Calculated properties

Formula & Space group & Case & Method & Remark & Result \\
\hline
zinc telluride & F-43m & shear displacement of 1/6[11-2] across the (111) slip plane, in the glide set, beside an intrinsic fault, as in twinning & LDA on r²SCAN geometries & not checked against measurements & unstable stacking fault energy (relaxed only along the normal, relative to the perfect crystal) 731 mJ/m²; fault energy after the whole slip (relaxed only along the normal, relative to the perfect crystal) 24.9 mJ/m² \\
zinc(II) sulfide & F-43m & shear displacement of 1/2[1-10] across the (111) slip plane, in the shuffle set, under 2% compressive biaxial strain in the plane & DFT (r2SCAN) & not checked against measurements & unstable stacking fault energy (relaxed only along the normal) 945 mJ/m²; fraction of the slip at the energy's maximum (relaxed only along the normal) 0.5; greatest restoring stress (relaxed only along the normal) 8.43 GPa \\
gallium(III) nitride & P6₃mc & shear displacement of 1/3[-1-123] across the (11-22) slip plane, between atomic planes 1.02 Å apart & LDA on r²SCAN geometries & not checked against measurements & unstable stacking fault energy (relaxed only along the normal) 3410 mJ/m² \\
iron monoaluminide & Pm-3m & shear displacement of 1/2[1-11] across the (110) slip plane & LDA on r²SCAN geometries & not checked against measurements & unstable stacking fault energy (also relaxed sideways) 883 mJ/m² \\
titanium monosilicide & Pnma & [010](101) slip, between atomic planes 1.02 Å apart, axes b < c < a & DFT (r2SCAN) & not checked against measurements; this method probably overstates the magnetism & unstable stacking fault energy (also relaxed sideways) 2027 mJ/m²; fraction of the slip at the energy's maximum (also relaxed sideways) 0.43 \\
aluminium arsenide & F-43m & shear displacement of 1/2[1-10] across the (111) slip plane, in the shuffle set, under 3% tensile strain along the plane's normal, counting the work against that constant stress & PBEsol on r²SCAN geometries & not checked against measurements & unstable stacking fault energy (also relaxed sideways) 962 mJ/m² \\
MoSi2 & I4/mmm & slip by 1/2[1-11] on (110), between atomic planes 2.20 Å apart, under 3% compressive strain along the plane's normal, counting the work against that constant stress & DFT (r2SCAN) & not checked against measurements & unstable stacking fault energy (also relaxed sideways) 2356 mJ/m²; fraction of the slip at the energy's maximum (also relaxed sideways) 0.28 \\
beryllia & P6₃mc & [0001](10-10) slip, between atomic planes 1.55 Å apart & HSE06 on r²SCAN geometries & not checked against measurements; a relaxation didn't converge; the crystal came apart on this path, so it's no barrier to slip & unstable stacking fault energy (relaxed only along the normal) 3672 mJ/m² \\
gallium(III) arsenide & F-43m & shear displacement of 1/6[11-2] across the (111) slip plane, in the glide set, with 2×10²⁰ free electrons per cm³ & PBEsol on r²SCAN geometries & not checked against measurements & unstable stacking fault energy (relaxed only along the normal) 1300 mJ/m²; fault energy after the whole slip (relaxed only along the normal) 48.5 mJ/m² \\
boron nitride & F-43m & shear displacement of 1/6[11-2] across the (111) slip plane, in the glide set, under 3% tensile strain along the plane's normal, counting the work against that constant stress & HSE06 on r²SCAN geometries & not checked against measurements & unstable stacking fault energy (relaxed only along the normal) 3520 mJ/m²; fault energy after the whole slip (relaxed only along the normal) 113 mJ/m² \\
IrAl & Pm-3m & [001](110) slip & PBEsol on r²SCAN geometries & not checked against measurements & unstable stacking fault energy (relaxed only along the normal) 1861 mJ/m² \\
Cd & P63/mmc & slip by 1/3[-12-10] on (10-11) & RPBE on r²SCAN geometries & not checked against measurements & unstable stacking fault energy (relaxed only along the normal) 162 mJ/m² \\
CoSi & P213 & slip by [010] on (001), between atomic planes 1.28 Å apart & DFT (r2SCAN) & not checked against measurements; a lower, probably false magnetic state was set aside & unstable stacking fault energy (relaxed only along the normal) 1862 mJ/m²; fraction of the slip at the energy's maximum (relaxed only along the normal) 0.29 \\
CuZn & Pm-3m & [001](110) slip & LDA on r²SCAN geometries & not checked against measurements & unstable stacking fault energy (relaxed only along the normal) 1050 mJ/m² \\
boron monoarsenide & F-43m & shear displacement of 1/6[11-2] across the (111) slip plane, in the glide set, with 10×10²⁰ free holes per cm³ & LDA on r²SCAN geometries & not checked against measurements & unstable stacking fault energy (relaxed only along the normal) 2147 mJ/m²; fault energy after the whole slip (relaxed only along the normal) 27.8 mJ/m² \\
gold & Fm-3m & shear displacement of 1/2[1-10] across the (110) slip plane & DFT (r2SCAN) & not checked against measurements & unstable stacking fault energy (relaxed only along the normal) 288 mJ/m²; fraction of the slip at the energy's maximum (relaxed only along the normal) 0.5; greatest restoring stress (relaxed only along the normal) 3.33 GPa \\
AlP & F-43m & slip by 1/2[1-10] on (111), in the shuffle set & HSE06 on r²SCAN geometries & not checked against measurements & unstable stacking fault energy (relaxed only along the normal) 1396 mJ/m² \\
osmium & P6₃/mmc & shear displacement of 1/3[-12-10] across the (10-10) slip plane & PBEsol on r²SCAN geometries & not checked against measurements; the true top may lie between two points & unstable stacking fault energy (also relaxed sideways) 1527 mJ/m² \\
cadmium(II) telluride & F-43m & shear displacement of 1/6[11-2] across the (111) slip plane, in the glide set, with 2×10²⁰ free electrons per cm³ & DFT (r2SCAN) & not checked against measurements & unstable stacking fault energy (relaxed only along the normal) 502 mJ/m²; fraction of the slip at the energy's maximum (relaxed only along the normal) 0.5; greatest restoring stress (relaxed only along the normal) 6.31 GPa; fault energy after the whole slip (relaxed only along the normal) 11.1 mJ/m² \\
RuGa & Pm-3m & [001](100) slip & PBEsol on r²SCAN geometries & not checked against measurements & unstable stacking fault energy (relaxed only along the normal) 1332 mJ/m² \\
Hf & P63/mmc & slip by 1/3[1-100] on (0001), under 2% compressive biaxial strain in the plane & RPBE on r²SCAN geometries & not checked against measurements & unstable stacking fault energy (relaxed only along the normal) 408 mJ/m²; fault energy after the whole slip (relaxed only along the normal) 277 mJ/m² \\
indium(III) arsenide & P6₃mc & shear displacement of 1/3[2-1-10] across the (0001) slip plane, in the shuffle set & PBEsol on r²SCAN geometries & not checked against measurements & unstable stacking fault energy (also relaxed sideways) 670 mJ/m² \\
zinc(II) selenide & F-43m & shear displacement of 1/6[11-2] across the (111) slip plane, in the glide set, with 2×10²⁰ free electrons per cm³ & DFT (r2SCAN) & not checked against measurements & unstable stacking fault energy (relaxed only along the normal) 711 mJ/m²; fraction of the slip at the energy's maximum (relaxed only along the normal) 0.5; greatest restoring stress (relaxed only along the normal) 10.28 GPa; fault energy after the whole slip (relaxed only along the normal) 20.9 mJ/m² \\
SiC & P63mc & slip by 1/3[1-100] on (0001), 6H polytype, in the glide set, under 2% tensile biaxial strain in the plane & DFT (r2SCAN) & not checked against measurements & unstable stacking fault energy (relaxed only along the normal) 2768 mJ/m²; fraction of the slip at the energy's maximum (relaxed only along the normal) 0.5; greatest restoring stress (relaxed only along the normal) 48.65 GPa; fault energy after the whole slip (relaxed only along the normal) 2.1 mJ/m² \\
indium(III) phosphide & F-43m & shear displacement of 1/6[11-2] across the (111) slip plane, in the glide set, under 3% tensile strain along the plane's normal, counting the work against that constant stress & DFT (r2SCAN) & not checked against measurements & unstable stacking fault energy (relaxed only along the normal) 1008 mJ/m²; fraction of the slip at the energy's maximum (relaxed only along the normal) 0.5; greatest restoring stress (relaxed only along the normal) 13.67 GPa; fault energy after the whole slip (relaxed only along the normal) 19.4 mJ/m² \\
ruthenium metal & Fm-3m & shear displacement of 1/6[11-2] across the (111) slip plane, beside an intrinsic fault, as in twinning & DFT (r2SCAN) & not checked against measurements & unstable stacking fault energy (also relaxed sideways, relative to the perfect crystal) 187 mJ/m²; fraction of the slip at the energy's maximum (also relaxed sideways) 0.53 \\
Cu₃Au & Pm-3m & shear displacement of 1/2[1-10] across the (111) slip plane, between atomic planes 2.12 Å apart, under 2% tensile biaxial strain in the plane & RPBE on r²SCAN geometries & not checked against measurements & unstable stacking fault energy (relaxed only along the normal) 472 mJ/m²; fault energy after the whole slip (relaxed only along the normal) 110 mJ/m² \\
nickel disilicide & Fm-3m & [100](001) slip, between atomic planes 1.31 Å apart, under 3% compressive strain along the plane's normal, counting the work against that constant stress & DFT (r2SCAN) & not checked against measurements & unstable stacking fault energy (relaxed only along the normal) 1897 mJ/m²; fraction of the slip at the energy's maximum (relaxed only along the normal) 0.38; greatest restoring stress (relaxed only along the normal) 19.71 GPa \\
copper & Fm-3m & shear displacement of 1/6[11-2] across the (111) slip plane, under 3% tensile strain along the plane's normal, counting the work against that constant stress & DFT (r2SCAN) & not checked against measurements & unstable stacking fault energy (relaxed only along the normal) 146 mJ/m²; fraction of the slip at the energy's maximum (relaxed only along the normal) 0.53; greatest restoring stress (relaxed only along the normal) 2.95 GPa; fault energy after the whole slip (relaxed only along the normal) 39.5 mJ/m² \\
gallium(III) antimonide & F-43m & shear displacement of 1/2[1-10] across the (111) slip plane, in the shuffle set, with 2×10²⁰ free holes per cm³ & DFT (r2SCAN) & not checked against measurements & unstable stacking fault energy (relaxed only along the normal) 1064 mJ/m²; fraction of the slip at the energy's maximum (relaxed only along the normal) 0.5; greatest restoring stress (relaxed only along the normal) 8.46 GPa \\
yttrium & P6₃/mmc & shear displacement of 1/3[-1-123] across the (11-22) slip plane & RPBE on r²SCAN geometries & not checked against measurements & unstable stacking fault energy (also relaxed sideways) 532 mJ/m² \\
germanium & P6₃/mmc & shear displacement of 1/3[-12-10] across the (10-10) slip plane, between atomic planes 1.15 Å apart, between its closer planes & LDA on r²SCAN geometries & not checked against measurements & unstable stacking fault energy (relaxed only along the normal) 1913 mJ/m² \\